Simulation summary

## cubic CaGa₂ (Fd3̄m)
PET-OMat-S (machine-learned potential) results
minimum optical phonon frequency ω_min at the Γ point (imaginary modes negative): 91.47 cm⁻¹